Computed values

When AgZn2Ga (R3m, rhombohedral) is calculated with HSE06, the density of states within about 0.2 eV of the Fermi level is 0.266 states/eV per atom and the mean Fermi velocity is 10.32 10⁵ m/s.
When WIrGe (F-43m, cubic) is calculated with LAK, the density of states within about 0.2 eV of the Fermi level is 0.758 states/eV per atom, the mean Fermi velocity is 3.619 10⁵ m/s, the Drude plasma energy (mean over directions) is 4.676 eV and the resistivity times mean free path, ρλ (mean over directions) is 9.763 10⁻¹⁶ Ω m².
When Mn3Pb (Fm-3m) is calculated with HSE06 (remark: not the ground state), the density of states within about 0.2 eV of the Fermi level is 0.705 states/eV per atom, the spin polarisation near the Fermi level is -59.79 % and the largest spin moment on one atom is 4.446 μB.
When MgAgZn (Imma, orthorhombic) is calculated with LDA, the density of states within about 0.2 eV of the Fermi level is 0.251 states/eV per atom.